DFT results

Within HSE06 hybrid DFT, a N dopant on an O site adjacent to a Cl dopant on an O site in corundum (alumina) (lowest formation energy configuration for each q) (remark: not checked against measurements) is found to have a lowest principal value of the elastic dipole (positive if it expands the crystal) (charge +2, Fermi level at the valence band top) of 13.5 eV, a middle principal value of the elastic dipole (positive if it expands the crystal) (charge +2, Fermi level at the valence band top) of 18.6 eV and a highest principal value of the elastic dipole (positive if it expands the crystal) (charge +2, Fermi level at the valence band top) of 37.0 eV.